Simulation summary

Calculations on Mn2Pd5Si [Pbam] with r2SCAN meta-GGA yield an enthalpy of formation of -0.56 eV atom⁻¹.
With r2SCAN meta-GGA, we obtain for VAgS₂ [P6̄m2] an enthalpy of formation of -0.81 eV atom⁻¹.
With r2SCAN meta-GGA, we obtain for SnZn₂Mg₃ [P4/mmm] an enthalpy of formation of -0.06 eV atom⁻¹.
With r2SCAN meta-GGA, we obtain for BaPd2Ag [R-3m] an enthalpy of formation of -0.41 eV atom⁻¹.
Calculations on Ba6PtS [R-3] with r2SCAN meta-GGA yield an enthalpy of formation of -0.81 eV atom⁻¹.
Calculations on IrPd2Al2 [Cmmm] with r2SCAN meta-GGA yield an enthalpy of formation of -0.85 eV atom⁻¹.
With r²SCAN+U+rVV10, we obtain for CrCdCsCl₆ [P312] an enthalpy of formation of -1.59 eV atom⁻¹.
Calculations on MnSr₂NaH₆ [Fm3̄m] with r2SCAN meta-GGA yield an enthalpy of formation of -0.43 eV atom⁻¹.
With r²SCAN+rVV10, we obtain for LaRbI₄ [C2/c] an enthalpy of formation of -1.67 eV atom⁻¹.
Calculations on CoY₃Ge₇ [Amm2] with r2SCAN meta-GGA yield an enthalpy of formation of -0.56 eV atom⁻¹.
With r2SCAN meta-GGA, we obtain for Pd₄ScCa₃ [P4/mmm] an enthalpy of formation of -0.73 eV atom⁻¹.
Calculations on CaAg2Au4 [I4/mmm] with r2SCAN meta-GGA yield an enthalpy of formation of -0.38 eV atom⁻¹.